| Compound | Space group | System | Theory | Surface energy per unit area [J/m²] |
|---|---|---|---|---|
| CdAl12Sn5O24 | Pm | (001) surface | r²SCAN | 1.08 |